formula & symmetry & functional & remark & direction-averaged hole mass m$_{h}$ (harmonic mean) [m0] \\
\hline
CaMgTl$_{2}$Br$_{5}$Cl & #1 & GGA-PBEsol & doubtful & 1.637 \\